Calculated properties

r2SCAN+SOC predicts that a neutral missing N atom (v_{N}) (next to 3 Mo, 1 Ta and 2 W) in Mo₂WTaN₄ (space group C2) (calculated in a cell of 24 atoms) has a DOS near EF (about ±0.4 eV) of 0.376 states/eV per atom.
r²SCAN gives substitutional Cd on the Rh site (Cd_{Rh}) in Cr3Si-type RhNb₃ (with 25% cadmium) a DOS near EF (about ±0.4 eV) of 0.924 states/eV per atom.
SCAN+rVV10 predicts that MoZrS₂Te₂ (space group P3m1) has a DOS near EF (about ±0.4 eV) of 0.382 states/eV per atom.
r²SCAN predicts that a neutral missing Pd atom (v_{Pd}) (14-fold site) in Sn₄Ag₂Ni₃Pd₃ (space group P2/m) (calculated in a cell of 24 atoms) has a DOS near EF (about ±0.4 eV) of 0.382 states/eV per atom.
LDA gives Sc6Pb2S (space group P-3m1) a DOS near EF (about ±0.4 eV) of 1.203 states/eV per atom.
LDA gives AlZnCu₂Te₄ (space group I4̄2m) a DOS near EF (about ±0.4 eV) of 0.445 states/eV per atom.
GGA-PBEsol gives CoSi (space group R3̄m) a DOS near EF (about ±0.4 eV) of 0.700 states/eV per atom, a spin polarization near EF of -34.53 %, a c11 of 291.8 GPa, a c12 of 210.7 GPa, a c13 of 172.9 GPa and a c33 of 319.8 GPa.
HSE06 predicts that Pt₂Si (space group P6̄2m) (remark: doubtful) has a DOS near EF (about ±0.4 eV) of 0.171 states/eV per atom.
r²SCAN gives Ti2WNi (space group Fm-3m) a DOS near EF (about ±0.4 eV) of 0.613 states/eV per atom.
HSE06 predicts that AlZn₅Y₆ (space group Cmmm) has a DOS near EF (about ±0.4 eV) of 0.612 states/eV per atom.
r²SCAN predicts that Ti₃GeN (space group Cmcm) has a DOS near EF (about ±0.4 eV) of 0.517 states/eV per atom.
GGA-PBEsol gives Nb2WCo4Cu (space group Pmmm) a DOS near EF (about ±0.4 eV) of 0.900 states/eV per atom.
r2SCAN+D3(BJ) predicts that Ti₂ZrN₃ (space group P3̄m1) has a DOS near EF (about ±0.4 eV) of 0.378 states/eV per atom.
r²SCAN predicts that MoVSi (space group P6̄2m) has a DOS near EF (about ±0.4 eV) of 0.534 states/eV per atom.
r²SCAN gives Ni substituting for Nb (12-fold site) in Nb2B3 (space group Cmcm) (12.5% Ni) a DOS near EF (about ±0.4 eV) of 0.278 states/eV per atom.
HISS gives substitutional Li on the Zn site (Li_{Zn}) in ZnSr₄ (space group I4/mmm) (sublattice concentration 1/5) a DOS near EF (about ±0.4 eV) of 0.923 states/eV per atom.
HSE06 predicts that substitutional N on the C site (N_{C}) in ZrHf₂C₂ (space group R3̄m) (sublattice concentration 1/14) has a DOS near EF (about ±0.4 eV) of 0.387 states/eV per atom.
GGA-PBEsol gives a neutral Al interstitial in TaNi2Al3 (space group P4/mmm) (24-atom cell) (remark: doubtful: a label or description may not fit the structure that was computed) a DOS near EF (about ±0.4 eV) of 0.323 states/eV per atom.
GGA-PBEsol gives Co₅Fe₂ (space group C2/m) a DOS near EF (about ±0.4 eV) of 1.327 states/eV per atom, a spin polarization near EF of -25.07 % and a largest atomic spin magnetic moment of 1.805 μ_B.
GGA-PBEsol gives a neutral Ru-on-Pt antisite (Ru_{Pt}) in PtRu (space group P4/nmm) (calculated in a cell of 36 atoms) a DOS near EF (about ±0.4 eV) of 0.974 states/eV per atom.
r2SCAN+rVV10+SOC predicts that TiMo3Se7Te (space group P1) has a DOS near EF (about ±0.4 eV) of 0.368 states/eV per atom.
LDA gives CoRh₂IrO₈ (space group Cmmm) a DOS near EF (about ±0.4 eV) of 0.593 states/eV per atom.
r2SCAN+SOC predicts that substitutional W on the Zr site (W_{Zr}) (site 3 of 3) in Zr₅HfP₆ (space group C2/m) (sublattice concentration 1/15) has a DOS near EF (about ±0.4 eV) of 0.498 states/eV per atom.
HSE06 gives a neutral Ge-on-Si antisite (site 5 of 7) in GeSi7C7Sn (space group Cm) (48-atom cell) a DOS near EF (about ±0.4 eV) of 0.068 states/eV per atom.